Computed values

When the reaction H* + H* → H2(g) (recombinative desorption; both atoms leave one Si atom) with both atoms from the first of two neighbouring top atoms that aren't dimerised (SiH-H and GeH-H) on hydrogen-covered silicon (001) 2×1 surface (2.36 nm² cell) is calculated with transition-state theory on ωB97M-V//r2SCAN+rVV10 (remark: r2SCAN+rVV10 missed its lab check on barriers), the log10 of the rate coefficient for crossing the barrier, in s⁻¹, at 400 °C is -1.2, the log10 of the rate coefficient for crossing the barrier, in s⁻¹, at 600 °C is 2.2, the log10 of the rate coefficient for crossing the barrier, in s⁻¹, at 800 °C is 4.3 and the log10 of the rate coefficient for crossing the barrier, in s⁻¹, at 1000 °C is 5.8.

We ran TASK on β1-trinickel silicide (remark: not checked against measurements) and found that its ρ₀λ product (constant mean free path approximation) is 25.6 ×10⁻¹⁶ Ω m².

When dissociative electron attachment to gas-phase BHF2 yielding F⁻ and BHF is calculated with PBE0-D3(BJ)//ωB97X-D3(BJ) (remark: not checked against measurements), the 0 K thermochemical threshold energy is 4.01 eV.

When a single Mo adatom on one layer of pseudomorphic Ru on Mo(110) is calculated with transition-state theory on PBEsol (remark: not checked against measurements; the added element's arrangement is assumed; the prefactor is assumed, and may be tenfold off), the per-path rate constant for adatom exchange with a surface atom at 25 °C is 36 s⁻¹, the per-path rate constant for adatom exchange with a surface atom at 100 °C is 8100 s⁻¹, the per-path rate constant for adatom exchange with a surface atom at 250 °C is 4.3e+06 s⁻¹ and the per-path rate constant for adatom exchange with a surface atom at 400 °C is 1.5e+08 s⁻¹.

When the gas-phase ligand exchange MoCp(CO)2(NO) + AlCl3 → MoCl(CO)2(NO) + AlCpCl2 is calculated with CCSD(T)//ωB97X-D3(BJ) (remark: not checked against measurements), the ΔH_rxn at 298 K is 179.0 kJ mol⁻¹.

We ran PBEsol + Boltzmann transport with a constant mean free path on Hf3Ni7 [P-1] (r2SCAN structure, axes a < b < c) (remark: not checked against measurements) and found that its transverse orbital magnetoresistance Δρ/ρ at Bλ = 100 T nm (averaged over three axes) is 3.6 %, its transverse orbital magnetoresistance Δρ/ρ at Bλ = 1000 T nm (averaged over three axes) is 79 %, its orbital Δρ∥/ρ0 averaged over three axes at Bℓ = 100 T·nm is 2.1 % and its orbital Δρ∥/ρ0 averaged over three axes at Bℓ = 1000 T·nm is 38 %.

We ran HSE06 on a C_N center in wurtzite aluminum nitride (net spin 1 μB at charge +4 and 0 μB at charge +3) (remark: it has rearranged away from the named sites; one charge is never the lowest (negative U); an unsure charge correction; such values missed their lab check) and found that its PL band width W(0 K) for electron capture by the +4 state is 0.56 eV.

When the reaction CH3(g) + H* → CH4(g) (abstraction by a radical) at a surface C atom at a step's edge on H-covered (0001) surface of the 4H polytype of SiC, with bilayer steps (2.62 nm² cell) is calculated with RPBE//r2SCAN+rVV10 (remark: r2SCAN+rVV10 missed its lab check on barriers), the activation energy from the adsorbed state is 0.51 eV, the transition-state energy relative to the separated reactants is 0.55 eV, the Ea,rev (from adsorbed products) is 0.88 eV and the Ea,overall incl. desorption (largest energy increase from any state to a later one) is 0.55 eV.

We ran ωB97X-D3(BJ) on gaseous Pt(PMe3)⁺ (doublet, cation of: (trimethylphosphine)platinum) and found that its d(Pt–P) is 2.189 angstrom.

We ran LAK on r2SCAN geometries on an O atom (bonded to 1 In, 1 Ga and 1 Zn; 2.39 Å from the defect) at an O vacancy (charge +2; the missing O was bonded to 2 In and 1 Ga; nearest metals Ga at 2.2 Å, In at 2.5 Å, In at 2.6 Å, Ga at 3.1 Å and In at 3.4 Å) in amorphous In-Ga-Zn oxide (In:Ga:Zn = 1:4:1) (remark: such values missed their lab check; a learned potential made the glass) and found that its electric quadrupole coupling constant C_Q of the O-17 nucleus is 4.96 MHz.

We ran r2SCAN on an In atom (bonded to 6 O; 3.87 Å from the defect) at an O vacancy (charge +2; the missing O was bonded to 1 In, 1 Ga and 2 Zn; nearest metals Zn at 2.1 Å, Zn at 2.3 Å, In at 2.5 Å, Zn at 3.0 Å and Ga at 3.1 Å) in InGaZnO4 (amorphous, quench rate = 3 K/ps) (remark: not checked against measurements; a learned potential made the glass; includes a lasting rearrangement of the glass; without the cell's charged background, about 0.2 eV higher per unit of positive charge; with the core hole its sign may differ) and found that its In 1s binding energy shift in the initial-state approximation, relative to the In mean in the pristine film is 0.21 eV and its initial-state In 1s core-level shift (CLS) from the same atom's binding energy in the pristine structure is 0.47 eV.

When aqueous NH2O⁻ (singlet; ligand, in any protonation state: hydroxylamine) is calculated with B3LYP-D4/C-PCM with 12 explicit outer waters, the mean number of H-bonds donated by the solute to the outer waters is 0.0 and the average hydrogen-bond number ⟨NHB⟩ (donor: outer waters, acceptor: solute) is 4.7.

When the bound vacancy–iodine pair in tungsten (W) [Im-3m] (I next to 14 W) is calculated with r2SCAN, the QTAIM atomic charge q(I) is -0.56 e and the I Bader volume is 19.4 Å^3.

We ran PBE0-D3(BJ)//ωB97X-D3(BJ) on dissociative ionization of gaseous SiFCl2 into SiCl2 + F⁺ + 2 e⁻ by electron impact (remark: not checked against measurements) and found that its 0 K thermochemical threshold energy is 22.06 eV.

We ran LAK on r2SCAN geometries on a Zn atom (bonded to 4 O; 2.32 Å from the defect) at interstitial H (charge -1; as a hydroxyl; nearest metals Zn at 2.3 Å, Zn at 2.5 Å, Zn at 2.6 Å, In at 2.9 Å and Zn at 2.9 Å) in a-In–Ga–Zn–O with cation ratio In:Ga:Zn = 1:1:2 (remark: such values missed their lab check; a learned potential made the glass; it may ionize in a larger cell; metals trap two of the electrons, and in HSE06 such forms are almost never as stable as charge +1; includes a lasting rearrangement of the glass) and found that its ⁶⁷Zn quadrupole coupling constant (C_Q) is -23.7 MHz.

We ran r2SCAN+rVV10 on atomic O adsorbed on fluorinated monoclinic ZrO2(-111), with 18.0 F per nm² (coverage 0.75 per nm²) (remark: the surface is metastable, as it has a lower form; a bond of the surface opens) and found that its shortest bond from adsorbate O to surface Zr is 2.24 angstrom and its d(O_ads–O_surf), shortest is 1.48 angstrom.

When the reaction Ge (adatom) + Si (top layer) → Ge (top layer) + Si (adatom) (an adatom's exchange into the top layer) on clean strained-Si (001) surface (2×1, +3.0% in-plane strain) (2.51 nm² cell) is calculated with r2SCAN+rVV10 (remark: not checked against measurements; a bare dimer is flat rather than buckled in some state; on this stretched face a flat dimer may be lower), the energy change of the reaction is 0.49 eV and the ΔE_rxn, product at the best site found is 0.39 eV.

We ran r2SCAN+rVV10 on rescaled rev-vdW-DF2 geometries on germanium incorporated at one Si lattice site 2.7 Å beneath the IrSi(011) surface (Si-terminated) (axes b < a < c) (remark: the same calculation in rev-vdW-DF2 missed its lab check on pure metals) and found that its formation energy of substitutional Ge on the Si site (referenced to the elemental solids) is 0.86 eV and its energy of segregation from the corresponding site 4.5 Å deep to this site (negative if favorable) is 0.01 eV.

When H interstitial in amorphous In-Ga-Zn-O (In:Ga:Zn = 2:3:1) is calculated with HISS (remark: a learned potential made the glass; the activation energy is too high, to judge by measurements), the std. dev. over samples of the long-range hopping barrier from the deepest site, charge +1 is 0.12 eV.

When the aqueous cleavage of the Ge-O bond of GeH(GeH3)2-OH (a cluster model of germanium) by HF2⁻ (3 further explicit waters, etchant at 1 mol/L, associative path) is calculated with ωB97M-V/SMD//B3LYP-D4 (remark: this method missed its lab check), the Gibbs free energy barrier at 25 °C (largest rise from the reactants or any preceding minimum) is 49.3 kJ mol⁻¹, the log10 k (Eyring, per bond, k in s⁻¹, 25 °C, 1 M etchant) is 4.2 and the log10 k_Eyring (second order, per bond, k in L mol⁻¹ s⁻¹, dilute limit, 25 °C) is 4.2.

When a surface Al atom (bonded to 6 Ni and 3 Al, and to O of the adsorbate; 0.1 Å above the adsorbate-free surface's top heavy atom) beside reacted W(CO)6 (split into C5O5W (on Al and Ni) and CO (on Ni)) on clean NiAl(110) (coverage 1.08 per nm²) is calculated with RPBE ΔSCF on r2SCAN+rVV10 geometries (remark: its lab check passed, but had no case like this; other products may be lower), the ΔBE(Al 2p3/2) vs. the substrate peak is 0.48 eV.

When the elementary step CH2CCHCH* → CH2CCHC* + H* on the Si-terminated (011) surface of PtSi (axes b < a < c) is calculated with r2SCAN+rVV10//rev-vdW-DF2 (remark: not checked against measurements), the reaction energy at infinite separation of the adsorbed species is 1.11 eV.

We ran r2SCAN+rVV10//rev-vdW-DF2 on the reaction NiO(dmap)* → NiO* + dmap* on Ni(111) (dmap: 1-dimethylamino-2-propoxide) (remark: the same calculation in rev-vdW-DF2 missed its lab check; the saddle has no imaginary mode on a rigid slab; DFT didn't follow the whole path) and found that its activation barrier relative to the adsorbed reactant is 1.17 eV.

When the gas-phase reaction Zr(NHiPr)(NMe2)3 → ZrH(NMe2)3 + HN=CMe2 is calculated with transition-state theory on ωB97M-V//PBE0-D3(BJ) (remark: not checked against measurements; the saddle lies below the separated products), the log10 of the first-order rate coefficient at the high-pressure limit, in s⁻¹, at 200 °C is -2.9, the log10 of the first-order rate coefficient at the high-pressure limit, in s⁻¹, at 300 °C is -0.1 and the log10 of the first-order rate coefficient at the high-pressure limit, in s⁻¹, at 400 °C is 1.8.